| Crystal | System | Method | Remark | Result |
|---|---|---|---|---|
| otherwise H-saturated Ge(110) | reaction SiCl2(g) → SiCl2* (addition to dangling bonds; the Si atom bridges the two sites) at two bonded surface atoms (bare Ge and bare Ge), 1.36 nm² supercell | HSE06-D3(BJ)//r²SCAN+rVV10 with a ωB97M-V cluster correction | not checked against measurements | reaction energy (from the separated reactants to the product) -1.53 eV |
| α-cristobalite SiO2(101) with 4.9 single silanols per nm² | reaction O-H* + RuO4 → O-RuO3(OH)*, 1.63 nm² cell | HSE06-D3(BJ)//r²SCAN+rVV10 | not checked against measurements; its electronic state is in doubt | reaction energy (from the separated reactants to the adsorbed products) 0.62 eV |
| decomposition of chemisorbed or physisorbed CH$_3$N to surface-bound CH$_3$ and N on Al/Sc-terminated Al$_3$Sc(111) | - | rev-vdW-DF2 | not checked against measurements | reaction energy (each species adsorbed separately) 0.23 eV |
| surface reaction HCN(a) → CH(a) + N(a) on the Si termination of hexagonal MoSi$_2$(10$\bar{1}$1) | - | rev-vdW-DF2 | not checked against measurements | reaction energy (each species adsorbed separately) 0.20 eV |
| dissociation of adsorbed CHCHCCH$_2$O into adsorbed CHCHCCHO and H on Ru(10$\bar{1}$5) | - | optB88-vdW//rev-vdW-DF2 | not checked against measurements | reaction energy (each species adsorbed separately) -0.35 eV |
| the reaction CHOH* → HCO* + H* on Si-terminated Mo3Si(110) | - | RPBE//rev-vdW-DF2 | not checked against measurements | reaction energy (each species adsorbed separately) 0.01 eV |
| otherwise clean Si(001)-2×1 | reaction CH3* + H* → CH4(g) (recombinative desorption) at the two atoms of one dimer (Ge-CH3 and Ge-H), 2.36 nm² cell | RPBE//r²SCAN+rVV10 | not checked against measurements; other bonds change too; the surface rearranged as it relaxed | reaction energy (to the separated products) 0.31 eV; reaction energy (to the adsorbed products, before desorption) 0.40 eV; desorption energy of the gaseous product -0.09 eV |
| CH$_2$C(O)O(a) → CH$_2$(a) + CO$_2$(a) on the copper (111) surface | - | RPBE//rev-vdW-DF2 | not checked against measurements | reaction energy (each species adsorbed separately) -0.08 eV |
| H$_2$O_ads + O_ads → 2 OH_ads over TaSi$_2$(10$\bar{1}$2) with Si termination | - | r²SCAN+rVV10//rev-vdW-DF2 | not checked against measurements; the surface itself rearranges | reaction energy (each species adsorbed separately) -0.49 eV |
| dissociation of adsorbed C$_2$H$_2$ into adsorbed CHC and H on W(110) | - | RPBE//rev-vdW-DF2 | not checked against measurements | reaction energy (each species adsorbed separately) 0.02 eV |
| amorphous Si$_{44}$N$_{62}$H$_{26}$ (a model of SiN:H at 20 at.% H concentration) | reaction Si-H + HF → Si-F + H2 of one molecule with one Si-H bond, one bond (1.47 Å) selected as representative, nearest neighbors of the attacked Si: H 1.47 Å, N 1.74 Å, N 1.75 Å, N 1.77 Å, leaving H bonded to 1 Si | r²SCAN+rVV10 | this method missed its lab check on reaction energies; the glass is a bond-switching model | reaction energy (from the free gas and the empty glass, with the by-product removed to the gas, negative if favourable) -1.50 eV |
| bare bixbyite In2O3(111) | reaction Hf(NMe2)4 → Hf(NMe2)3* + NMe2* (dissociative adsorption), 1.78 nm² cell | rev-vdW-DF2//r²SCAN+rVV10 | not checked against measurements; charge probably enters the slab's conduction band, so it's sensitive to the k-mesh and method | reaction energy (from the separated reactants to the product) -2.85 eV; reaction energy (from the separated reactants to the product, at the best site found) -3.08 eV |